Calculated properties

According to GGA-PBEsol, Zr2CN (space group R-3m, no. 166) ((0001) in-plane biaxial strain of +0.75%) has a V/N of 12.4 Å^3/atom. According to GFN1-xTB (tight binding), HfSi4C5 (space group P3m1, no. 156) has a V/N of 12.3 Å^3/atom. At the MACE-MPA-0 (machine-learned potential) level, Fe3PtNi4 (space group P4/mmm, no. 123) (+0.5% [001] uniaxial strain) shows a V/N of 12.0 Å^3/atom. At the PET-OMat-S (machine-learned potential) level, Pt2Ge (space group P63/mmc, no. 194) (pressure: 3 GPa) shows a V/N of 15.7 Å^3/atom. At the GGA-PBE level, zinc-blende SiGe (space group F-43m, no. 216) shows a V/N of 22.0 Å^3/atom. According to GFN1-xTB (tight binding), Si5Ge3Sn2 (space group R3m, no. 160) has a V/N of 24.3 Å^3/atom. At the GGA-PBE level, InGa3B4O12 (space group R32, no. 155) ((0001) in-plane biaxial strain of -1.6%) shows a V/N of 9.6 Å^3/atom. According to GGA-PBEsol, PbSrZr2O6 (space group Cmmm, no. 65) has a V/N of 13.9 Å^3/atom.